Compound  Symmetry  Case  Theory  Remark  Electron effective mass m* [m_e]  measured
Sr4Ti3O10  I4/mmm  -1.6% axial strain in the [100] direction  DFT-PBEsol  -  0.58  -
Mg4TeSe3  P-43m  -  PBEsol+D3  -  0.21  -
InAlS3  Cm  -  revPBE+D3(BJ)  -  0.19  -
Ga8SnGeO16  P-1  -  SCAN  -  0.27  -
GaAlO3  Pmn21  -  DFT-PBEsol  -  0.39  -
SnPt2S6  P-31m  biaxially strained by -2% in the (0001) plane  GLLB-SC  doubtful  0.66  -
InGaS2  -  freestanding sheet, under an in-plane biaxial strain of -1%  DFT-PBE  -  0.22  -
Mg3Zn2O5  C2/m  -3% axial strain in the [001] direction  DFT-PBEsol  -  0.29  -
CsLiSO  P3m1  on the lattice of RbLiSO  PBE+SOC  -  0.66  -
MgZn4O5  I-4m2  at a pressure of 5 GPa  DFT-PBEsol  -  0.19  -
ZnCd2Se2Te  P3m1  -  GLLB-SC  -  0.09  -
Mg3ZnSn2O8  R-3m  -  PBEsol+D3(BJ)  -  0.24  -
InGaZnO4  R3m  -  DFT-r2SCAN  -  0.22  InGaZnO4 (amorphous): electron mass = 0.34 m_e
MgSb2O6  P-421m  -  DFT-r2SCAN  -  0.25  -
KVSO6  P212121  applied [100]–[010] shear of +3.6%  DFT (LDA)  -  1.85  -
W2SSeTe2  P3m1  at a pressure of 1 GPa  DFT (LDA)  -  0.42  -